First-principles data

formula	space group	case	method	remark	result
ZrVTe₄	P2/m	2D slab, 2 layers	r2SCAN+rVV10	doubtful	density of states within about 0.2 eV of the Fermi level 0.361 states/eV per atom; spin polarisation near the Fermi level 45.10 %
MnPtCuAl	F-43m	-	r2SCAN	-	density of states within about 0.2 eV of the Fermi level 0.365 states/eV per atom; mean Fermi velocity 7.932 10⁵ m/s; spin polarisation near the Fermi level -17.99 %; shear modulus (Hill average) 41.26 GPa; Young's modulus (Hill average) 114.0 GPa; elastic constant C11 172.6 GPa
MgIrRhAl	F4̄3m	-	LDA	-	density of states within about 0.2 eV of the Fermi level 0.274 states/eV per atom; mean Fermi velocity 9.032 10⁵ m/s
Ag₂CuIn₄	C2/m	(001) face, 5.4 Å film	HSE12s	-	density of states within about 0.2 eV of the Fermi level 0.479 states/eV per atom
BaZnBiSb	I4/mmm	-	HISS	-	density of states within about 0.2 eV of the Fermi level 0.123 states/eV per atom
IrCu	-	(100)-oriented slab, about 11 Å thick ({111} on the underlying cubic axes)	PBEsol	-	density of states within about 0.2 eV of the Fermi level 1.259 states/eV per atom
LaTaGe	P4/nmm	(100) surface, 6.1 Å film	BEEF-vdW	-	density of states within about 0.2 eV of the Fermi level 1.270 states/eV per atom
YSc₂Cu	Cmcm	(110) face, 4.2 Å film	PBEsol	-	density of states within about 0.2 eV of the Fermi level 1.645 states/eV per atom